Simulation summary

Al1 Li1 Ru1 Si1 (P4mm, no. 99) was studied in r2SCAN, where its crystal density equals 5.25 g/cm3, its atomisation energy per atom equals 4.49 eV per atom and its DOS(EF) equals 0.178 per eV per atom.
Ba7 Mg2 Nb6 O24 (R-3m, no. 166) was studied in HSE06, where its crystal density equals 6.03 g/cm3 and its energy relative to competing phases equals 38 meV per atom.
Within r2SCAN, Mg1 Mo1 N4 Na4 (I222, no. 23) is found to have a crystal density of 3.02 g/cm3, an energy relative to competing phases of 53 meV per atom and an atomisation energy per atom of 3.60 eV per atom.
Within r2SCAN, kesterite Cu2MgSnSe4 is found to have a crystal density of 5.07 g/cm3, an energy relative to competing phases of 21 meV per atom and an atomisation energy per atom of 3.47 eV per atom. Experiment gives Cu2MgSnSe4 (tetragonal, I-42m) a density of 5.188 g/cm³ (polycrystal, directly measured).
Within r2SCAN, Ga3 O6 Sc1 (P21/m, no. 11) is found to have a crystal density of 5.22 g/cm3, an energy relative to competing phases of 5 meV per atom and an atomisation energy per atom of 5.48 eV per atom.
ScInSe2 (R-3m) was studied in r²SCAN+rVV10, where its crystal density equals 5.27 g/cm3, its energy relative to competing phases equals 36 meV per atom and its atomisation energy per atom equals 4.43 eV per atom.
Within r2SCAN, Ca7 Mo1 O7 (P4/nmm, no. 129) is found to have a crystal density of 3.87 g/cm3, an energy relative to competing phases of 70 meV per atom and an atomisation energy per atom of 5.61 eV per atom.
Within PBEsol, La2 N4 Th1 Y1 (R-3m, no. 166) is found to have a crystal density of 8.07 g/cm3, an energy relative to competing phases of 28 meV per atom and a DOS(EF) of 0.21 per eV per atom.
Cs2Sc4O7 (P21/c) was studied in r2SCAN, where its crystal density equals 4.59 g/cm3, its energy relative to competing phases equals 17 meV per atom and its atomisation energy per atom equals 6.14 eV per atom.
Within r²SCAN+U, La1 Mn1 O6 Sr1 Ta1 (P21, no. 4) is found to have a crystal density of 6.98 g/cm3 and an energy relative to competing phases of -28 meV per atom.
In3P6N13 (R3m) was studied in r2SCAN, where its crystal density equals 4.21 g/cm3, its energy relative to competing phases equals -16 meV per atom and its atomisation energy per atom equals 4.55 eV per atom.
Ag1 B1 Hg23 Mg7 S32 (Cm, no. 8) was studied in HSEsol, where its crystal density equals 6.47 g/cm3 and its energy relative to competing phases equals 35 meV per atom.